Calculated properties

Q: What does rev-vdW-DF2 give for the bond scission of adsorbed AlH2F that gives AlH2* and F* on molybdenum (110) (remark: this method puts whole depositions too far uphill)?
A: The ΔrE for separately adsorbed species is 0.81 eV.